Compound, Symmetry, System, Theory, Remark, Result
silicon, #227, "ordered substitutional alloy with Mg occupying 1/16 of the Si sites, neutral Si15Mg supercell, space group F-43m, uniaxial tension along [111], all other stress components relaxed", PBEsol, the structure may change to another form before the highest stress, Cauchy stress at 10% tensile strain 9.98 GPa; Cauchy stress at 12.5% tensile strain 12.2 GPa; Cauchy stress at 12.8% tensile strain 12.2 GPa; Cauchy stress at 13.1% tensile strain 12.5 GPa; Cauchy stress at 13.4% tensile strain 12.6 GPa; Cauchy stress at 13.8% tensile strain 12.7 GPa
gas-phase dissociation PCl2(NEtMe) → PCl(NEtMe) + Cl, -, -, r2SCAN-D4//ωB97X-D3(BJ), not checked against measurements, bond dissociation energy D_0 3.45 eV
monoclinic (P21/c) ZrO2 with Y on 12.5% of the cation sites and compensating vacancies on 3.12% of the O sites, -, "stress-free, one quasi-random Zr28Y4O62 cell", r2SCAN+rVV10, not checked against measurements, bulk modulus (Voigt–Reuss–Hill average) 181 GPa; arithmetic mean of the Voigt and Reuss shear moduli 85 GPa
amorphous InGaZnO4, -, "O atom (neighbours Ga at 1.86 Å (which has 5 O), Ga at 2.01 Å (5 O), In at 2.11 Å (5 O); H at 2.21 Å; 2.21 Å from the defect) at an O vacancy holding one H (charge -1; as H on metal; the missing O was bonded to 1 In, 1 Ga and 1 Zn; nearest metals In at 1.5 Å, Ga at 1.6 Å, Ga at 2.6 Å, Ga at 3.5 Å and Ga at 3.6 Å)", HSE06 on r2SCAN geometries, "such values missed their lab check; a learned potential made the glass; the structure isn't a minimum in HSE06; metals trap two of the electrons, and in HSE06 such forms are almost never as stable as charge +1; the sign means little, as η is near 1", ¹⁷O quadrupole coupling constant (C_Q) -2.95 MHz; asymmetry parameter η of the electric field gradient tensor 0.94